Calculated properties

Formula & Symmetry & System & Functional & Remark & Result \\
\hline
reaction Ni(tmeda)Cl2* → Ni(CH3N(CH3)CH2CHN(CH3)CH3)Cl2* + H* on Si-terminated NiSi2(111) & - & tmeda: tetramethylethylenediamine & harmonic transition-state theory on r2SCAN+rVV10//rev-vdW-DF2 & the same calculation in rev-vdW-DF2 missed its lab check on barriers; may be bound too weakly, as this method favours another spin; a much lower path may exist; it probably has a faster way to split & log10 of the forward rate constant in s⁻¹ (200 °C) -16.8; log10 of the forward rate constant in s⁻¹ (300 °C) -11.5; log10 of the forward rate constant in s⁻¹ (400 °C) -7.7; log10 of the backward rate constant in s⁻¹ (300 °C, per site at unit coverages) -6.9; log10 of the reaction probability per collision from the gas (300 °C) -16.8 \\
the reaction CH3CH* → CH3C* + H* on Co/Si-terminated CoSi(100) & - & - & r2SCAN+rVV10//rev-vdW-DF2 & the same calculation in rev-vdW-DF2 missed its lab check; the slab's lower magnetic state isn't used & activation barrier from the adsorbed reactant 0.78 eV \\
amorphous MoO3 with 4.1 OH per nm² (a model of molybdenum's native oxide) & - & reaction O-H* + Hf(NEtMe)4 → O-Hf(NEtMe)3* + HNEtMe (Hf(NEtMe)4 = tetrakis(ethylmethylamido)hafnium), 1.46 nm² cell & optB88-vdW//r2SCAN+rVV10 & not checked against measurements; one patch of a glass that a learned potential made & reaction energy (from the separated reactants to the adsorbed products) -2.93 eV; reaction energy (from the separated reactants to the separated products) -2.14 eV; desorption energy of the gaseous product 0.78 eV \\
cubic In2O3 & - & Co-on-In substitution (Co_In), charge 0, spin 2, on the In site with 6 O at a mean 2.18 Å, about S6 symmetry, nucleus: O with 1 Co at 2.06 Å and 3 In at 2.16 to 2.23 Å, 2.06 Å from the atom with the most spin, mean of 6 alike & PBEsol on HSE06 geometries & the sign means little, as η is near 1 & quadrupole coupling eQVzz/h of ¹⁷O 1.39 MHz \\
Si(111), with one H on each top Si atom & - & ordered monolayer of the alkene C14H28 (Si-H* + R-CH=CH2 → Si-CH2CH2R*, R = dodecyl), 3.91 molecules per nm², 2 per cell & r2SCAN+rVV10 on rev-vdW-DF2 geometries & not checked against measurements & reaction energy per molecule (from the uncoated surface and the gas, negative if favourable) -2.45 eV \\
atomic N adsorbed on Ni-terminated δ-Ni2Si(100) (axes b < a < c) & - & - & rev-vdW-DF2 & this method missed its lab check & formation energy (against NH3(g) and H2(g)) 0.91 eV \\
gaseous butyrolactone & - & name: γ-butyrolactone & binary-encounter-Bethe (BEB) theory on Hartree-Fock orbitals with an ωB97M-V threshold & not checked against measurements & total electron-impact ionization cross section at 100 eV 10.9 Å²; total electron-impact ionization cross section at 200 eV 9.12 Å²; total electron-impact ionization cross section at 500 eV 5.58 Å²; total electron-impact ionization cross section at 1000 eV 3.44 Å² \\
bare Ru(0001) & - & reaction HfCp(NMe2)3 → C11H22HfN3* + H* (by C-H scission; HfCp(NMe2)3 = (cyclopentadienyl)tris(dimethylamido)hafnium) at a full inhibitor layer of C6H6 (bound by C6H6 → C6H6*; 2.5 per nm²), less one molecule per cell,, 1.57 nm² cell & r2SCAN+rVV10 & an unconfirmed saddle; the inhibitors move aside, over an unknown barrier & Bader charge of the reacting Ru atom at the transition state 0.07 e; Bader charge of the reacting C atom at the transition state -0.31 e; Bader charge of the reacting H atom at the transition state -0.06 e \\
OH-terminated amorphous Al2O3 (7.2 OH nm⁻²) & - & reaction OH* + triazole → C2H2N3* + H2O (triazole = 1,2,4-triazole), 1.11 nm² surface unit cell & r2SCAN+rVV10 & one patch of a glass that a learned potential made; other bonds change too; the slab has a lower form & length of the new Al-N bond in the product 2.08 Å \\
Mo2BC & Cmcm & at the r2SCAN equilibrium geometry, lattice constants ordered c < a < b & r2SCAN + Boltzmann transport with a constant mean free path & this method missed its lab check; the lattice has imaginary phonons at 295 K in one or more functionals; so anisotropic that a polycrystal's value can lie far from the mean & ordinary weak-field Hall coefficient at 295 K (negative if electron-like) (field along a) -1.50 ×10⁻¹⁰ m³/C; ordinary weak-field Hall coefficient at 295 K (negative if electron-like) (field along b) -1.71 ×10⁻¹⁰ m³/C; ordinary weak-field Hall coefficient at 295 K (negative if electron-like) (field along c) -2.61 ×10⁻¹⁰ m³/C; ordinary weak-field Hall coefficient at 295 K (negative if electron-like) (averaged over directions) -1.94 ×10⁻¹⁰ m³/C \\
gas-phase dissociative electron attachment e⁻ + La(tBu)Cl2 → LaCl2 + tBu⁻ & - & - & ωB97M-V//ωB97X-D3(BJ) & not checked against measurements & thermochemical threshold energy at 0 K 2.72 eV \\
TiCl4 adspecies on the Si termination of C54 TiSi2(111) & - & - & rev-vdW-DF2 & this method missed its lab check & adsorption energy (negative if bound) -0.77 eV; formation energy (against Ti(s), HCl(g) and H2(g)) -5.57 eV \\
m-HfO2(001)/a-SiO2 heterostructure & - & Si atom (bonded to 3 O at 1.58 to 1.65 Å and 1 Si at 2.30 Å; 1.6 Å from the defect's centre; 2.1 Å into the amorphous SiO2 from the interface) at an O vacancy (charge 0; 3.5 Å into the amorphous SiO2 from the interface) in a stack & r2SCAN ΔSCF on HSE06 geometries & atoms' shifts narrowly missed their lab check; one small model of the interface; the frozen core made Si's shifts 12% too large in test molecules & core-level Si 2p binding-energy shift (relative to the mean line inside the amorphous SiO2 without the defect) -1.56 eV \\
reaction 13 Al(CH3CH(CH2)CH3)3(g) + 3 TiBr4(g) → Ti3Al(s) + 12 Al(CH3CH(CH2)CH3)2Br(g) + 15/2 CH3CH(CH3)CH3(g) + 15/2 CH3C(CH2)CH3(g) & - & - & RPBE//rev-vdW-DF2 & this method missed its lab check, putting depositions too far uphill & electronic reaction energy -4.06 eV; reaction free energy with each gas at 1 bar (200 °C) -13.04 eV; reaction free energy with each gas at 1 bar (300 °C) -14.83 eV; reaction free energy with each gas at 1 bar (400 °C) -16.59 eV \\
O2 as a molecular interstitial in an amorphous oxide with cation composition In:Zn = 5:1 & - & at a void-edge site hosting molecular O2 (S = 1) at q = 0, neither O coordinated to a metal & DFT-HSE06 & a learned potential made the glass; not checked against measurements, and a related check on crystals missed; one site in one model; includes a lasting rearrangement of the glass & effective correlation energy U 0.10 eV \\
gas-phase dissociative ionization e⁻ + GaH2(NMe2) → GaH2 + NMe2⁺ + 2 e⁻ & - & - & ωB97M-V//ωB97X-D3(BJ) & not checked against measurements; a ground state's spin is unsure; the ion is taken intact, though it has a lower isomer & thermochemical threshold energy at 0 K 12.22 eV \\
bare MgO(100) & - & etch step *OH + *OH → *O + H2O(g) (H2O forming from OH and a neighbouring OH; once the site has reacted with 2 HF), 1.41 nm² cell & r2SCAN+rVV10 & not checked against measurements; the initial surface may have a lower form & reaction energy (to the separated products) 1.39 eV; reaction energy (to the adsorbed products, before desorption) -0.18 eV \\
Al substituting for Cu at the metastable form of the coincidence interface of Al-terminated θ-CuAl2(001) with Ta-terminated WC-type TaN(0001) & - & one antisite atom per 1.08 nm², matched at 3:15 surface cells, rotated by 15°, TaN strained by 0.1% and -3.7% & DFT-PBEsol & the same calculation in r2SCAN missed its lab check; an idealized interface, with no sites tried inside the TaN; the clean interface may be only metastable; the fracture surfaces are metastable; a lower, rearranged form on a fracture surface isn't counted; the conductor would break within itself first & Rice-Wang change in the work of separation per antisite atom (negative if embrittling) (antisite atom on the CuAl2 fracture surface) 0.45 eV \\
a-In–Ga–Zn–O with cation ratio In:Ga:Zn = 2:1:1 & - & O atom (of a hydroxyl; neighbours Zn at 2.11 Å (which has 4 O), In at 2.22 Å (4 O), In at 2.26 Å (7 O); H at 0.967 Å; 0.97 Å from the defect) at interstitial H (charge -1; as a hydroxyl; nearest metals Ga at 2.4 Å, In at 2.5 Å, In at 2.6 Å, Zn at 2.7 Å and In at 3.0 Å) & LAK on r2SCAN geometries & such values missed their lab check; a learned potential made the glass; it may ionize in a larger cell; metals trap two of the electrons, and in HSE06 such forms are almost never as stable as charge +1 & quadrupole coupling C_Q of ¹⁷O -5.95 MHz; field-gradient asymmetry η 0.52 \\
aqueous cleavage of the Sn-O bond of Sn(OH)3-OSn(OH)3 (a cluster model of SnO2) by oxalic acid & - & 3 additional explicit H₂O, etchant at 1 mol L⁻¹, path starting with binding of the new group at the metal center & r2SCAN-D4/SMD//B3LYP-D4 & this method missed its lab check; includes the metal's uptake of water; the metal may hold too few waters; forms with a further bridge, which can be much lower, were left out & Gibbs energy of the reactant complex relative to the separated reactants (25 °C) -55.1 kJ/mol; Gibbs energy of the first transition state relative to the separated reactants (Sn-O forms and H transfer, 25 °C) -37.7 kJ/mol; Gibbs energy of the first intermediate relative to the separated reactants (with the bond whole and a new group other than water on the metal, 25 °C) -89.4 kJ/mol; Gibbs energy of the second transition state relative to the separated reactants (H transfer, 25 °C) -83.4 kJ/mol; Gibbs energy of the second intermediate relative to the separated reactants (with the bond whole and a new group other than water on the metal, 25 °C) -81.8 kJ/mol; Gibbs energy of the third transition state relative to the separated reactants (Sn-O forms, 25 °C) -77.6 kJ/mol \\
[1-210] symmetric tilt grain boundary with (20-21) boundary plane in hcp Zr & - & - & DFT-PBEsol & the same calculation in r2SCAN missed its lab check & grain boundary energy 0.308 J/m² \\
amorphous InGaZnO4 with a low mass density of 5.53 g cm⁻³ & - & O atom (bonded to 2 Ga and 1 Zn; 3.34 Å from the defect) at an O vacancy (charge +2; the missing O was bonded to 1 In, 2 Ga and 1 Zn; nearest metals In at 2.4 Å, Ga at 2.5 Å, Zn at 2.5 Å, Ga at 2.7 Å and Ga at 3.3 Å) & DFT-r2SCAN & such values missed their lab check; a learned potential made the glass & quadrupole coupling C_Q of ¹⁷O 5.41 MHz; field-gradient asymmetry η 0.61 \\
clean Cu(111) & - & reaction Si(nBu)(OH)3 → C4H11O3Si* + H* (by O-H scission; Si(nBu)(OH)3 = butyltrihydroxysilane), in-plane cell area 0.88 nm², pressure of the gas 10 Pa & transition-state theory on r2SCAN+rVV10 & this method missed its lab check on sticking probabilities; assumes that the H is carried off; crowded by its periodic images & log10 of the net rate per site in s⁻¹, ignoring competing reactions (150 °C) 2.5; log10 of the net rate per site in s⁻¹, ignoring competing reactions (250 °C) 1.7; log10 of the net rate per site in s⁻¹, ignoring competing reactions (350 °C) 1.2; log10 of the net rate per site in s⁻¹, ignoring competing reactions (450 °C) 0.8 \\
pair of neutral Be and Bi atoms in vacuum & - & lowest electronic state found, relative to the separated-atom limit & scalar-relativistic r2SCAN & not checked against measurements; lacks spin-orbit coupling, which matters here & interaction energy (1.4 Å apart) 11.35 eV; interaction energy (1.5 Å apart) 7.325 eV; interaction energy (1.6 Å apart) 4.477 eV; interaction energy (1.8 Å apart) 1.134 eV; interaction energy (2 Å apart) -0.304 eV; interaction energy (2.2 Å apart) -0.853 eV \\